BaCu6As2 [P4/mmm], P substituting for As, 1 in 8
functional: r²SCAN
electronic density of states near the Fermi level (within about 0.4 eV): 0.275 states/eV per atom

W3CrCN3 [P3m1, no. 156], neutral Cr-on-W antisite defect (Cr_W) (site 2 of 3), supercell size: 32 atoms
functional: HSE06
electronic density of states near the Fermi level (within about 0.4 eV): 0.428 states/eV per atom